First-principles data

gaseous WHF5⁻, doublet, anion of: pentafluorohydridotungsten | ωB97X-D3(BJ) | min. Hirshfeld spin on one F atom: 0.00 | highest fluorine atomic spin population (Hirshfeld): 0.07
gaseous GeHF3⁻, doublet, anion of: trifluorogermane | ωB97X-D3(BJ) | min. Hirshfeld spin on one F atom: 0.03 | highest fluorine atomic spin population (Hirshfeld): 0.12
gaseous W(vinyl)F5⁻, doublet, anion of: pentafluoro(vinyl)tungsten | ωB97X-D3(BJ) | min. Hirshfeld spin on one F atom: 0.00 | highest fluorine atomic spin population (Hirshfeld): 0.06
gaseous [(ZnF2)2]⁻, doublet, rearranged, anion of: zinc difluoride dimer | ωB97X-D3(BJ) | min. Hirshfeld spin on one F atom: 0.00 | highest fluorine atomic spin population (Hirshfeld): 0.03
gaseous Ta(vinyl)F4⁻, doublet, anion of: tetrafluoro(vinyl)tantalum | ωB97X-D3(BJ) | min. Hirshfeld spin on one F atom: 0.00 | highest fluorine atomic spin population (Hirshfeld): 0.05
gaseous HfCpF3⁻, doublet, anion of: (cyclopentadienyl)trifluorohafnium | ωB97X-D3(BJ) (remark: the ion is at best metastable) | min. Hirshfeld spin on one F atom: 0.02 | highest fluorine atomic spin population (Hirshfeld): 0.03
gaseous TiMeF3⁻, doublet, anion of: trifluoro(methyl)titanium | ωB97X-D3(BJ) | min. Hirshfeld spin on one F atom: 0.02 | highest fluorine atomic spin population (Hirshfeld): 0.03
gaseous OsOF4⁻, doublet, anion of: tetrafluorooxoosmium | ωB97X-D3(BJ) | min. Hirshfeld spin on one F atom: 0.00 | highest fluorine atomic spin population (Hirshfeld): 0.04
gaseous CrOF3, name: trifluorooxochromium | ωB97X-D3(BJ) | min. Hirshfeld spin on one F atom: 0.04 | highest fluorine atomic spin population (Hirshfeld): 0.07
gaseous (CF3CO)2O⁻, doublet, anion of: trifluoroacetic anhydride | ωB97X-D3(BJ) | min. Hirshfeld spin on one F atom: 0.00 | highest fluorine atomic spin population (Hirshfeld): 0.03 | min. Hirshfeld spin on one C atom: 0.00 | highest carbon atomic spin population (Hirshfeld): 0.46 | min. Hirshfeld spin on one O atom: 0.01 | highest oxygen atomic spin population (Hirshfeld): 0.34
gaseous Si(CH2Ph)F3⁻, doublet, anion of: (benzyl)trifluorosilane | ωB97X-D3(BJ) (remark: the ion is at best metastable) | min. Hirshfeld spin on one F atom: 0.02 | highest fluorine atomic spin population (Hirshfeld): 0.10
gaseous ReOF3⁺, doublet, cation of: trifluorooxorhenium | ωB97X-D3(BJ) | min. Hirshfeld spin on one F atom: 0.04 | highest fluorine atomic spin population (Hirshfeld): 0.11
gaseous SOF3, name: trifluorooxosulfur | ωB97X-D3(BJ) | min. Hirshfeld spin on one F atom: 0.03 | highest fluorine atomic spin population (Hirshfeld): 0.22
gaseous Si(CH2SiMe3)F3⁻, doublet, anion of: trifluoro(trimethylsilylmethyl)silane | ωB97X-D3(BJ) (remark: the ion is at best metastable) | min. Hirshfeld spin on one F atom: 0.03 | highest fluorine atomic spin population (Hirshfeld): 0.10
gaseous Si(SiMe3)F3⁻, doublet, anion of: trifluoro(trimethylsilyl)silane | ωB97X-D3(BJ) (remark: the ion is at best metastable) | min. Hirshfeld spin on one F atom: 0.02 | highest fluorine atomic spin population (Hirshfeld): 0.08
gaseous Si(GeH3)F3⁻, doublet, anion of: trifluoro(germyl)silane | ωB97X-D3(BJ) | min. Hirshfeld spin on one F atom: 0.02 | highest fluorine atomic spin population (Hirshfeld): 0.08
gaseous InHF2⁺, doublet, rearranged, cation of: difluorohydridoindium | ωB97X-D3(BJ) | min. Hirshfeld spin on one F atom: 0.03 | highest fluorine atomic spin population (Hirshfeld): 0.18
gaseous W(iPr)F5⁻, doublet, anion of: pentafluoro(isopropyl)tungsten | ωB97X-D3(BJ) | min. Hirshfeld spin on one F atom: 0.00 | highest fluorine atomic spin population (Hirshfeld): 0.07